First-principles data

We ran the Bethe-Salpeter equation for an X-ray absorption spectrum (on r2SCAN's bands) on (SF<sub>3</sub>)(BF<sub>4</sub>) (space group No. 11) and found that its BSE absorption cross-section at the first S K-edge peak is 1.48 Mb.